First-principles data

Formula & Symmetry & System & Functional & Remark & Result \\
\hline
gallium(III) nitride & - & pair made of a lithium dopant on a gallium site and a manganese dopant on a gallium site, charge q = -2, electron spin 2, symmetry ≈ Cs & r2SCAN on HSE06 geometries & - & net spin magnetization summed over all Ga sites 0.13 electrons; net spin magnetization summed over all Li sites 0.00 electrons; net spin magnetization summed over all Mn sites 3.75 electrons; net spin magnetization summed over all N sites 0.12 electrons \\
ordered Hf0.5Zr0.5O2 & #7 & pair made of a gallium dopant on a hafnium site and a scandium dopant on a hafnium site, ferroelectric orthorhombic phase with alternating (001) planes of Hf and Zr, q = -1, S = 1/2, near-C1 symmetry & r2SCAN on HSE06 geometries & this charge is never the stable one & net spin magnetization summed over all Ga sites -0.01 electrons; net spin magnetization summed over all Hf sites 0.00 electrons; net spin magnetization summed over all O sites 1.03 electrons; net spin magnetization summed over all Sc sites -0.01 electrons; net spin magnetization summed over all Zr sites -0.02 electrons \\
β-gallia & #12 & pair made of a magnesium dopant on a gallium site and a sulfur dopant on an oxygen site, defect charge 0, electron spin 1/2, O site with 3 O–Ga bonds averaging 1.91 Å and Ga site with 6 Ga–O bonds averaging 2.00 Å, symmetry approx. C1 & PBEsol on HSE06 geometries & this charge is never the stable one & net spin magnetization summed over all Ga sites 0.01 electrons; net spin magnetization summed over all Mg sites 0.03 electrons; net spin magnetization summed over all O sites 0.43 electrons; net spin magnetization summed over all S sites 0.53 electrons \\
gallium(III) phosphide & - & tin dopant on a phosphorus site, defect charge +1, total spin 1, approximate point group C3v & HSE06 & the ground state is unsure & net spin magnetization summed over all Ga sites 0.61 electrons; net spin magnetization summed over all P sites 0.83 electrons; net spin magnetization summed over all Sn sites 0.56 electrons \\
quartz (silicon dioxide) & #154 & pair made of a gallium dopant on a silicon site and a potassium interstitial, +1 charge state, S = 1/2, symmetry close to C1 & DD-PBE0 on HSE06 geometries & HSE06, which gave the structure, may spread the hole too far & net spin magnetization summed over all Ga sites -0.01 electrons; net spin magnetization summed over all K sites 0.00 electrons; net spin magnetization summed over all O sites 1.02 electrons; net spin magnetization summed over all Si sites -0.01 electrons \\